DFT results

r2SCAN+U predicts that TlBa2PuO6 (space group C2/m) has an energy above the ground-state hull of 60 meV atom⁻¹ and a density of 7.53 g/cm^3.